Simulation summary

W(110) (clean surface), reaction SiMe2(C2H4CF3)(NMe2) → SiC6H13NF3* + CH3* (SiMe2(C2H4CF3)(NMe2) = (dimethylamino)dimethyl(3,3,3-trifluoropropyl)silane), 1.13 nm² slab cell, gas phase at 10 Pa
functional: transition-state theory on optB88-vdW//r2SCAN+rVV10
remark: r2SCAN+rVV10 missed its lab check on sticking probabilities; with estimated vibrations
log10[k(250 °C)/s⁻¹] for the adsorbed precursor state reacting: 2.8

amorphous Al2O3 with 7.2 OH/nm², reaction BuCCH → C6H9* + H* (by C-H scission; BuCCH = 1-hexyne), 1.11 nm² slab cell, gas phase at 10 Pa
functional: transition-state theory on rev-vdW-DF2//r2SCAN+rVV10
remark: this method missed its lab check on sticking probabilities; a lower path may exist; includes a surface proton's move; one patch of a glass that a learned potential made; the slab has a lower form; with estimated vibrations
log10[k(250 °C)/s⁻¹] for the adsorbed precursor state reacting: 0.1

Ru(0001) (clean surface), reaction Ta(NMe2)5 → Ta(NMe2)4* + NMe2* (Ta(NMe2)5 = pentakis(dimethylamido)tantalum) at a full inhibitor layer of acetic acid (bound by AcOH → C2H3O2* + ½ H2; 7.6 per nm²), less one molecule per cell,, 1.57 nm² slab cell, gas phase at 10 Pa
functional: transition-state theory on optB88-vdW//r2SCAN+rVV10
remark: not checked against measurements; a surface atom is drawn up, over an unknown barrier; from a constrained structure, not a true saddle; with estimated vibrations
log10[k(250 °C)/s⁻¹] for the adsorbed precursor state reacting: -54.9

NH2-covered SiO2(101) in the α-cristobalite phase with an areal density of 4.9 NH2/nm², reaction BuSH → SBu* + H* (by S-H scission, opening one of the surface's Si-O bonds; BuSH = butanethiol), 1.63 nm² slab cell, gas phase at 10 Pa
functional: transition-state theory on HSE06-D3(BJ)//r2SCAN+rVV10
remark: r2SCAN+rVV10 missed its lab check on sticking probabilities; the slab has a lower form; the surface is metastable, as it has a lower form; with estimated vibrations
log10[k(250 °C)/s⁻¹] for the adsorbed precursor state reacting: -7.9

amorphous MoO3 with 4.1 OH per nm² (a model of molybdenum's native oxide), reaction O-H* + MoO2Br2 → O-MoOBr2(OH)*, 1.46 nm² cell, gas at 10 Pa
functional: transition-state theory on HSE06-D3(BJ)//r2SCAN+rVV10
remark: r2SCAN+rVV10 missed its lab check on sticking probabilities; an upper limit; from a constrained structure, not a true saddle; one patch of a glass that a learned potential made; with estimated vibrations
log10[k(250 °C)/s⁻¹] for the adsorbed precursor state reacting: 6.4

amorphous HfO2 with 6.7 OH/nm², reaction [C4H9O3P]H* + MoCl5 → [C4H9O3P]MoCl4* + HCl at a full inhibitor layer of butylphosphonic acid (bound by BuPO3H2 + OH* → PC4H10O3* + H2O; 3.3 per nm²), less one molecule per cell,, 1.19 nm² slab cell, gas phase at 10 Pa
functional: transition-state theory on rev-vdW-DF2//r2SCAN+rVV10
remark: not checked against measurements; from a constrained structure, not a true saddle; one patch of a glass that a learned potential made; the true top may be higher; with estimated vibrations
log10[k(400 °C)/s⁻¹] for the adsorbed precursor state reacting: 0.4

amorphous Si3N4 with 4.3×10¹⁴ cm⁻² NH2 and 4.3×10¹⁴ cm⁻² NH, reaction [C2F3O2]* + Hf(NMe2)4 → NMe2* + [C2F3O2]Hf(NMe2)3 (Hf(NMe2)4 = tetrakis(dimethylamido)hafnium) at a full inhibitor layer of CF3COOH (bound by CF3COOH + NH2* → C2O2F3* + NH3; 3.4 per nm²), less one molecule per cell,, 1.16 nm² slab cell, gas phase at 10 Pa
functional: transition-state theory on HSE06-D3(BJ)//r2SCAN+rVV10
remark: not checked against measurements; an unconfirmed saddle; its edge-sharing tetrahedra may be unusually reactive; one patch of a glass that a learned potential made; the slab has a lower form; with estimated vibrations
log10[k(250 °C)/s⁻¹] for the adsorbed precursor state reacting: -12.8

model of the native oxide film on cobalt, wurtzite CoO(0001) with bridging OH at a surface density of 5.7 nm⁻², reaction MoCl5 → MoCl4* + Cl* at a full inhibitor layer of acetylacetone (enol) (bound by Hacac + OH* → C5H7O2* + H2O; 2.8 per nm²), less one molecule per cell,, 1.40 nm² slab cell, gas phase at 10 Pa
functional: transition-state theory on rev-vdW-DF2//r2SCAN+rVV10
remark: not checked against measurements; its electronic state is in doubt; this method nearly closes the oxide's gap; with estimated vibrations
log10[k(400 °C)/s⁻¹] for the adsorbed precursor state reacting: 5.9

clean (100)-oriented TiN surface, reaction SiMe2(tBu)(NMe2) → C8H20NSi* + H* (by C-H scission, with the H going to the surface's N; SiMe2(tBu)(NMe2) = (tert-butyl)(dimethylamino)dimethylsilane), 1.16 nm² slab cell, gas phase at 10 Pa
functional: transition-state theory on rev-vdW-DF2//r2SCAN+rVV10
remark: this method missed its lab check on sticking probabilities; with estimated vibrations
log10[k(250 °C)/s⁻¹] for the adsorbed precursor state reacting: 3.2

bare Mo(110), reaction [C2H5O]* + Ru(tmm)(CO)3 → [C2H5O]Ru(tmm)(CO)2* + CO (Ru(tmm)(CO)3 = tricarbonyl(trimethylenemethane)ruthenium) at a full inhibitor layer of ethanol (bound by EtOH → C2H5O* + ½ H2; 5.9 per nm²), 1.54 nm² cell, gas at 10 Pa
functional: transition-state theory on optB88-vdW//r2SCAN+rVV10
remark: not checked against measurements; from a constrained structure, not a true saddle; with estimated vibrations
log10[k(250 °C)/s⁻¹] for the adsorbed precursor state reacting: -20.1

Si(110) surface with each topmost Si atom capped by one hydrogen atom, reaction Si-H* + SiH3Cl → Si-SiH2Cl* + H2, 1.25 nm² slab cell, gas phase at 10 Pa
functional: transition-state theory on ωB97M-V//r2SCAN+rVV10
remark: r2SCAN+rVV10 missed its lab check on sticking probabilities; with estimated vibrations
log10[k(250 °C)/s⁻¹] for the adsorbed precursor state reacting: -12.2

Cu2O(100) surface bearing 5.6 bridging OH groups per nm², representing the native oxide of copper, reaction [C4H9O3P]H* + Ru(EtCp)2 → [C4H9O3P]Ru(EtCp)* + EtCpH (Ru(EtCp)2 = bis(ethylcyclopentadienyl)ruthenium) at a full inhibitor layer of butylphosphonic acid (bound by BuPO3H2 + OH* → PC4H10O3* + H2O; 5.6 per nm²), less one molecule per cell,, 1.43 nm² slab cell, gas phase at 10 Pa
functional: transition-state theory on HSE06-D3(BJ)//r2SCAN+rVV10
remark: not checked against measurements; from a constrained structure, not a true saddle; the reference layer relaxed to a lower form; with estimated vibrations
log10[k(250 °C)/s⁻¹] for the adsorbed precursor state reacting: -37.1

bare Cu(111), reaction Ru(EtCp)2 → Ru(EtCp)* + EtCp* (Ru(EtCp)2 = bis(ethylcyclopentadienyl)ruthenium) at a full inhibitor layer of iodoethane (bound by EtI → C2H5* + I*; 2.7 per nm²), less one molecule per cell,, 1.48 nm² cell, gas at 10 Pa
functional: transition-state theory on rev-vdW-DF2//r2SCAN+rVV10
remark: not checked against measurements; an unconfirmed saddle; the inhibitors move aside, over an unknown barrier; with estimated vibrations
log10[k(250 °C)/s⁻¹] for the adsorbed precursor state reacting: -8.4